Computed values

the aqueous cleavage of the Si-O bond of Si(OH)2F-OH by HF2⁻, 3 further explicit waters, etchant at 1 mol/L, associative path by ωB97M-V/SMD//B3LYP-D4 (remark: this method missed its lab check) → ΔE_el(separated reactants → product complex) -94.0 kJ/mol
Si–Sn bond cleavage in Si(OH)3-SnH3 (a cluster model of SiGeSn) by OH⁻ in aqueous solution, 3 further explicit waters, etchant at 1 mol/L, associative path by ωB97M-V/SMD//B3LYP-D4 (remark: this method missed its lab check) → ΔE_el(separated reactants → product complex) -167.3 kJ/mol
breaking of the Si-N bond by OH⁻(aq) in SiN_x modeled as the cluster Si(NHSiH3)(NH2)2-NH2, 3 further explicit waters, etchant at 1 mol/L, associative path by ωB97M-V/SMD//B3LYP-D4 (remark: this method missed its lab check) → ΔE_el(separated reactants → product complex) -107.8 kJ/mol
wet-etch step in which OH⁻(aq) breaks the Si-Si bond of SiH2(OH)-Si(SiH3)2GeH3 (cluster model of SiGe), 3 further explicit waters, etchant at 1 mol/L, associative path by ωB97M-V/SMD//B3LYP-D4 (remark: this method missed its lab check) → ΔE_el(separated reactants → product complex) -162.1 kJ/mol